Computed values

| Crystal | System | Functional | Remark | Bader charge of Hf (ground state) [e] | Bader charge of Hf (with the core hole, counting its charge) [e] |
|---|---|---|---|---|---|
| hydroxyl-covered monoclinic HfO2(-111) with OH densities of 2.3 nm⁻² (terminal) and 2.3 nm⁻² (bridging) | surface Hf atom (bonded to 7 O; 1.8 Å below the adsorbate-free surface's top heavy atom) beside reacted acetic acid (split into C2H3O2 (on Hf) and H (on O)), coverage 0.76 per nm² | r2SCAN on r2SCAN+rVV10 geometries | other products may be lower | 2.66 | 2.81 |